DFT results

Formula	Space group	Theory	Calculated band gap [eV]
monoclinic AgNi₃Sn₃	Cm	hybrid DFT (HSE06)	0.00